Crystal; Symmetry; Case; Theory; Volume [Å³/atom]
W7Co6; R-3m; (10-10) in-plane biaxial strain of -1.2%; EAM (force field); 14.0